Computed values

According to r²SCANh, NaCuSe₂ (P2₁/c) has a volume of 22 Å³/atom.